Computed values

Crystal; Space group; Method; Formation energy from the elements [eV atom⁻¹]
ordered CdS0.625Se0.375; P3m1; WC; -0.62